- Hf2IrAgSn2 (R3m), neutral Ir-on-Hf antisite (10-fold site), 24-atom cell: DFT (LDA) average outward displacement of the defect's nearest neighbors -0.013 Å, maximum change in position of a host atom 0.065 Å
- SnSi$_{5}$C$_{6}$ (P3m1, #156), point defect V$_{\mathrm{Si}}$ (q = 0) (site 5 of 5), 36-atom supercell: DFT (PBE) average outward displacement of the defect's nearest neighbors 0.258 Å, maximum change in position of a host atom 0.287 Å
- zinc blende gallium(III) arsenide (F-43m, #216), point defect V$_{\mathrm{As}}$ (q = 0), 32-atom supercell: DFT (PBE) average outward displacement of the defect's nearest neighbors -0.127 Å, maximum change in position of a host atom 0.510 Å
- W$_{2}$MoSi$_{6}$ (C222, #21), point defect Mo$_{\mathrm{W}}$ (q = 0), 36-atom supercell: DFT (PBEsol) average outward displacement of the defect's nearest neighbors -0.004 Å, maximum change in position of a host atom 0.008 Å
- rutile HfO2 (P42/mnm), neutral Hf vacancy, 24-atom cell: DFT (PBEsol) average outward displacement of the defect's nearest neighbors 0.166 Å, maximum change in position of a host atom 0.183 Å
- MoPt2-type WPt$_{2}$, point defect V$_{\mathrm{W}}$ (q = 0), 27-atom supercell: DFT (r2SCAN) average outward displacement of the defect's nearest neighbors -0.003 Å, maximum change in position of a host atom 0.061 Å
- NbWS3Te (P3m1), neutral W vacancy, under +0.8% of biaxial strain in the (0001) plane (on the ordered crystal's own axes), 24-atom cell: rev-vdW-DF2 average outward displacement of the defect's nearest neighbors -0.011 Å, maximum change in position of a host atom 0.272 Å
- W$_{4}$Ge$_{3}$Si$_{5}$ (Pm, #6), point defect V$_{\mathrm{Si}}$ (q = 0) (site 5 of 5), 24-atom supercell: DFT (PBEsol) average outward displacement of the defect's nearest neighbors -0.031 Å, maximum change in position of a host atom 0.179 Å
- InAl$_{4}$P$_{2}$As$_{3}$ (R3m, #160), point defect V$_{\mathrm{P}}$ (q = 0) (next to 4 Al), 30-atom supercell: DFT (PBEsol) average outward displacement of the defect's nearest neighbors -0.179 Å, maximum change in position of a host atom 0.505 Å
- CdHgPI (Pmm2, #25), point defect V$_{\mathrm{Hg}}$ (q = 0), 32-atom supercell: DFT (PBEsol) average outward displacement of the defect's nearest neighbors -0.018 Å, maximum change in position of a host atom 0.134 Å
- InGaAlAs3 (P3m1), neutral As-on-In antisite, 24-atom cell: DFT (PBE) average outward displacement of the defect's nearest neighbors 0.003 Å, maximum change in position of a host atom 0.073 Å
- SnGe3Si2N8 (Pm), neutral N vacancy (site 4 of 8), 28-atom cell: DFT (LDA) average outward displacement of the defect's nearest neighbors -0.180 Å, maximum change in position of a host atom 0.500 Å
- Zn$_{6}$S$_{5}$Se (P3m1, #156), point defect V$_{\mathrm{Zn}}$ (q = 0) (site 4 of 6), 36-atom supercell: DFT (PBE) average outward displacement of the defect's nearest neighbors -0.010 Å, maximum change in position of a host atom 0.093 Å
- YPt$_{2}$Si$_{2}$ (P4/nmm, #129), point defect Si$_{\mathrm{Pt}}$ (q = 0) (4-fold site), 30-atom supercell: DFT (PBEsol) average outward displacement of the defect's nearest neighbors 0.055 Å, maximum change in position of a host atom 0.058 Å
- Sc$_{4}$AlN$_{5}$ (C2/m, #12), point defect V$_{\mathrm{N}}$ (q = 0) (next to 2 Al and 4 Sc), 30-atom supercell: DFT (PBE) average outward displacement of the defect's nearest neighbors 0.080 Å, maximum change in position of a host atom 0.120 Å
- HfZrTi2O8 (I-4), neutral Hf-on-Ti antisite (site 2 of 2), 24-atom cell: DFT (PBE) average outward displacement of the defect's nearest neighbors 0.130 Å, maximum change in position of a host atom 0.161 Å
- In$_{4}$GaAlSb$_{6}$ (Pm, #6), point defect V$_{\mathrm{Sb}}$ (q = 0) (next to 1 Al, 1 Ga and 2 In), 24-atom supercell: DFT (r2SCAN) average outward displacement of the defect's nearest neighbors -0.092 Å, maximum change in position of a host atom 0.655 Å
- AuCd (R-3m, #166), point defect Cd$_{\mathrm{Au}}$ (q = 0), 32-atom supercell: DFT (PBEsol) average outward displacement of the defect's nearest neighbors 0.006 Å, maximum change in position of a host atom 0.055 Å
- NbV3O8 (Cmmm), neutral V vacancy (site 1 of 2), 24-atom cell: DFT (PBEsol) average outward displacement of the defect's nearest neighbors 0.151 Å, maximum change in position of a host atom 0.217 Å
- Hf3NbN4 (Pm-3m), neutral N vacancy (next to 6 Hf), 32-atom cell: DFT (PBE) average outward displacement of the defect's nearest neighbors 0.005 Å, maximum change in position of a host atom 0.021 Å
- SnPtS2Se2 (P3m1), neutral Pt vacancy, 24-atom cell: PBE+D3(BJ) average outward displacement of the defect's nearest neighbors -0.103 Å, maximum change in position of a host atom 0.829 Å
- PdSeS (P2$_{1}$/c, #14), point defect V$_{\mathrm{S}}$ (q = 0), 24-atom supercell: rVV10 average outward displacement of the defect's nearest neighbors -0.079 Å, maximum change in position of a host atom 0.372 Å
- dichromium pentafluoride (Cr$_{2}$F$_{5}$) (C2/c, #15), point defect V$_{\mathrm{Cr}}$ (q = 0) (4-fold site), 28-atom supercell: DFT (r2SCAN) average outward displacement of the defect's nearest neighbors 0.329 Å, maximum change in position of a host atom 0.910 Å
- LuCu4Al8 (Immm), neutral Al vacancy (14-fold site), 26-atom cell: DFT (PBE) average outward displacement of the defect's nearest neighbors -0.027 Å, maximum change in position of a host atom 0.091 Å
- In$_{2}$GaAlO$_{6}$ (P-6m2, #187), point defect Ga$_{\mathrm{In}}$ (q = 0), 30-atom supercell: DFT (LDA) average outward displacement of the defect's nearest neighbors -0.132 Å, maximum change in position of a host atom 0.135 Å
- SnSi$_{7}$ (P-43m, #215), point defect V$_{\mathrm{Sn}}$ (q = 0), 32-atom supercell: DFT (PBE) average outward displacement of the defect's nearest neighbors -0.264 Å, maximum change in position of a host atom 0.264 Å
- V$_{2}$AlO$_{4}$ (I4$_{1}$/amd, #141), point defect Vac$_{\mathrm{V}}$ (q = 0), 28-atom supercell: DFT (PBE) average outward displacement of the defect's nearest neighbors 0.097 Å, maximum change in position of a host atom 0.160 Å
- InAlS3 (R-3), neutral In vacancy, 30-atom cell: DFT (PBE) average outward displacement of the defect's nearest neighbors 0.025 Å, maximum change in position of a host atom 0.138 Å
- SrCaTi$_{2}$O$_{6}$ (I-42m, #121), point defect Ti$_{\mathrm{Ca}}$ (q = 0), 40-atom supercell: DFT (PBEsol) average outward displacement of the defect's nearest neighbors -0.071 Å, maximum change in position of a host atom 0.481 Å
- InAl$_{2}$GaS$_{6}$ (R3, #146), point defect V$_{\mathrm{Al}}$ (q = 0) (site 2 of 2), 30-atom supercell: DFT (LDA) average outward displacement of the defect's nearest neighbors 0.035 Å, maximum change in position of a host atom 0.292 Å
- orthorhombic ruthenium diboride, point defect B$_{\mathrm{Ru}}$ (q = 0), 24-atom supercell: DFT (r2SCAN) average outward displacement of the defect's nearest neighbors -0.074 Å, maximum change in position of a host atom 0.123 Å
- Al3PAs2 (P3m1), neutral Al vacancy (next to 3 As and 1 P), 24-atom cell: DFT (PBE) average outward displacement of the defect's nearest neighbors -0.076 Å, maximum change in position of a host atom 0.093 Å